Computed values

dry ice (CO2) by r²SCAN+D4 => formation energy -1.38 eV/atom
Li2Mn3F8 (P-1) by r²SCAN+U => volume expansion on Li insertion, relative to the empty host 5.5 %, mean deinsertion voltage from the starting composition to the Li-free host 4.09 V, avg. E_bind of Li in the lattice 4.09 eV/atom, E_hull of the fully Li-depleted phase (that phase excluded from the hull) 22 meV atom⁻¹, energy relative to competing phases after complete removal of lithium 22 meV atom⁻¹
KYZnO3 (P63mc) by hybrid DFT (HSE06) => calculated direct gap Eg^dir 4.00 eV, density 4.55 g/cc, energy relative to competing phases 28 meV atom⁻¹
hexagonal CePd6Sb (P63/mmc, #194) by DFT (r2SCAN) (remark: the magnetic order is undecided) => max. atomic moment 0.57 μB, net magnetization 0.05 T, magnitude of the spin polarisation P at the Fermi energy 62 %, FM stabilisation energy against the most favourable competing order -13 meV per magnetic atom